{"formula": "Cl-passivated 2×1 Si(100) surface with each dimer atom capped by a single Cl", "case": "one impact of a neutral 25 eV Ar atom, incident along the normal, aimed at a point 0.1 Å from the highest Si atom, on a line that passes 0.75 Å from Cl 1.9 Å above the top and 0.10 Å from Si at the top, slab at 0 K", "xc": "r2SCAN", "remark": "not checked against measurements; a longer run might end differently; one trajectory, not a mean; too near zero to tell its sign", "lasting energy change (of the relaxed slab and whatever left it, at rest, over the untouched slab and the free projectile) [eV]": -0.01}